TiAuZnAl (space group P2/m) / BEEF-vdW / electronic DOS in a window of about ±0.4 eV centered on the Fermi energy: 0.653 states/eV per atom